DFT results

Calculations on Ta2WMoP4 (Pmm2) (-1% uniaxial strain along [100]) with PET-OMAD-S (machine-learned potential) yield a total energy per atom referenced to zero strain of 0.920 meV/atom and a uniaxial stress (+ tensile, − compressive) of -2.023 GPa.
With CHGNet 0.3.0 (machine-learned potential), we obtain for CuO (P4_2/mmc) ((001) in-plane biaxial strain of -4.5%) a total energy per atom referenced to zero strain of 18.55 meV/atom and a half-trace of the in-plane stress tensor (compression negative) of -6.158 GPa.
With PET-MAD-S 1.6+D3(BJ) (machine-learned potential), we obtain for BiSb3SeTe5 (Cm) (-2% biaxial strain in the (001) plane) a total energy per atom referenced to zero strain of 5.464 meV/atom and a half-trace of the in-plane stress tensor (compression negative) of -1.401 GPa.
With optB88-vdW, we obtain for NbP (I4_1md) (uniaxial strain ε = +3% along [001]) a total energy per atom referenced to zero strain of 8.649 meV/atom and a uniaxial stress (+ tensile, − compressive) of 5.522 GPa.
With SevenNet-0 (machine-learned potential), we obtain for SrBiO2I (Cmcm) (+1% biaxial strain in the (010) plane, other dimensions held) a total energy per atom referenced to zero strain of 1.606 meV/atom and a half-trace of the in-plane stress tensor (compression negative) of 1.045 GPa.
Calculations on CsLuS2 (P6_3/mmc) ((0001) in-plane biaxial strain of -3%) with PET-OMAD-S+D3(BJ) (machine-learned potential) yield a total energy per atom referenced to zero strain of 14.04 meV/atom and a half-trace of the in-plane stress tensor (compression negative) of -2.820 GPa.
Calculations on FeCoPtNi (Pmmm) (uniaxial strain ε = +1.6% along [001]) with EAM (force field) yield a total energy per atom referenced to zero strain of 0.716 meV/atom and a uniaxial stress (+ tensile, − compressive) of 1.261 GPa.
With rigid-ion Morse (force field), we obtain for TiSiO4 (P2) (+1.5% uniaxial strain along [010]) a total energy per atom referenced to zero strain of 0.440 meV/atom and a uniaxial stress (+ tensile, − compressive) of 0.592 GPa.
Calculations on zinc-blende InP ((001) in-plane biaxial strain of +1%) with DFT-LDA yield a total energy per atom referenced to zero strain of 1.429 meV/atom and a half-trace of the in-plane stress tensor (compression negative) of 0.896 GPa.
With PET-OMAD-S+D3(BJ) (machine-learned potential), we obtain for ordered Na0.5Li0.5Ta0.5Nb0.5O3 (R3) ((0001) biaxial strain, ε∥ = -2.4%, ε⊥ = 0) a total energy per atom referenced to zero strain of 12.18 meV/atom and a half-trace of the in-plane stress tensor (compression negative) of -7.903 GPa.
With DFT (PBEsol), we obtain for Y3ScSi6N8O6 (Cm) (uniaxial strain ε = -0.5% along [100]) a total energy per atom referenced to zero strain of 0.295 meV/atom and a uniaxial stress (+ tensile, − compressive) of -1.446 GPa.
Calculations on Co3NiC2 (Pm) ((001) biaxial strain, ε∥ = +2.4%, ε⊥ = 0) with SevenNet-0 (machine-learned potential) yield a total energy per atom referenced to zero strain of 18.12 meV/atom and a half-trace of the in-plane stress tensor (compression negative) of 12.28 GPa.
Calculations on AuIn (P4/mmm) (+3% uniaxial strain along [001], other dimensions held) with MACE-MPA-0 (machine-learned potential) yield a total energy per atom referenced to zero strain of 3.649 meV/atom and a uniaxial stress (+ tensile, − compressive) of 1.683 GPa.
Calculations on ordered In2S1.5Se1.5 (P2/m) ((001) in-plane biaxial strain of -3%) with r2SCAN+D3(BJ) yield a total energy per atom referenced to zero strain of 19.91 meV/atom and a half-trace of the in-plane stress tensor (compression negative) of -4.547 GPa.
With PET-MAD-S 1.6 (machine-learned potential), we obtain for LaAlO3 (I4/mcm) (-3% uniaxial strain along [001]) a total energy per atom referenced to zero strain of 8.551 meV/atom and a uniaxial stress (+ tensile, − compressive) of -8.859 GPa.
Calculations on Co3Ni2Si10 (Immm) (-1% biaxial strain in the (001) plane) with MACE-MPA-0 (machine-learned potential) yield a total energy per atom referenced to zero strain of 2.698 meV/atom and a half-trace of the in-plane stress tensor (compression negative) of -3.366 GPa.
Calculations on BiSb3Se3Te3 (R3m) ((001) in-plane biaxial strain of +0.8%) with MACE-MPA-0+D3(BJ) (machine-learned potential) yield a total energy per atom referenced to zero strain of 0.717 meV/atom and a half-trace of the in-plane stress tensor (compression negative) of 0.480 GPa.
With MS2, we obtain for cubic BaTiO3 (Pm-3m) (+1.8% shear strain between [001] and [110]) a total energy per atom referenced to zero strain of 1.639 meV/atom and a shear stress τ of 2.338 GPa.
Calculations on Ruddlesden–Popper Li2SrNb2O7 (I4/mmm) ((001) in-plane biaxial strain of -3%) with DFT (PBEsol) yield a total energy per atom referenced to zero strain of 23.74 meV/atom and a half-trace of the in-plane stress tensor (compression negative) of -10.74 GPa.
Calculations on GaAlO3 (R32) ((10-10) in-plane biaxial strain of -1.2%) with MACE-MPA-0 (machine-learned potential) yield a total energy per atom referenced to zero strain of 3.431 meV/atom and a half-trace of the in-plane stress tensor (compression negative) of -5.009 GPa.
With SevenNet-l3i5 (machine-learned potential), we obtain for RuCoNiSi6 (P3m1) (uniaxial strain ε = -1% along [1-100]) a total energy per atom referenced to zero strain of 0.189 meV/atom and a uniaxial stress (+ tensile, − compressive) of -0.460 GPa.
With EAM (force field), we obtain for Ni2Cu3 (C2/m) (-4.5% biaxial strain in the (001) plane, other dimensions held) a total energy per atom referenced to zero strain of 60.22 meV/atom and a half-trace of the in-plane stress tensor (compression negative) of -20.93 GPa.
With rigid-ion Morse (force field), we obtain for Sr2TiSnO6 (I4/m) (+1.5% uniaxial strain along [001]) (remark: doubtful) a total energy per atom referenced to zero strain of 1.661 meV/atom and a uniaxial stress (+ tensile, − compressive) of 2.697 GPa.
With PET-MAD-S 1.6 (machine-learned potential), we obtain for ordered In0.5GaAl0.5Se3 (R3) ((0001) in-plane biaxial strain of -0.8%) a total energy per atom referenced to zero strain of 1.302 meV/atom and a half-trace of the in-plane stress tensor (compression negative) of -1.196 GPa.